formula & space group & case & theory & result \\
\hline
Ge1 Hf1 O8 Ti1 Zr1 & I$\bar{4}$, no. 82 & neutral Li at an interstitial site, 24-atom simulation cell, with respect to the elemental phases & MACE-MPA-0 (machine-learned potential) & defect formation energy -0.46 eV \\
Ge1 Si8 Sn3 & P31m, no. 157 & - & PBEsol & energy of formation 0.14 eV/atom \\
O2 V1 & - & (100) film, thickness ≈ 11 Å, S substituted for the outermost O & WC & density of states within about 0.2 eV of the Fermi level 0.443 states/eV per atom; spin polarisation near the Fermi level 84.95 %; largest spin moment on one atom 1.263 μB \\
tolbachite (CuCl2) & C2/m & sheet, 4 layers & r2SCAN+D3(BJ) & largest spin moment on one atom 0.578 μB \\
Fe2 Mo1 Ti1 (110) surface & P4/mmm, no. 123 & slab thickness = 6.3 Å & LDA & work function 4.37 eV \\
Si1 Ti1 & Cmmm, no. 65 & - & LDA+SOC & density of states within about 0.4 eV of the Fermi level 0.609 states/eV per atom \\
delafossite CuInO$_{2}$ & R$\bar{3}$m, no. 166 & neutral Cu self-interstitial, 28-atom supercell at -2% equibiaxial strain parallel to (0001), pure elements as reservoirs & PBE & defect formation energy 2.20 eV \\
Heusler LiAg2Sn & Fm-3m & (110) surface, 4.6 Å film & PBE & density of states within about 0.2 eV of the Fermi level 0.343 states/eV per atom \\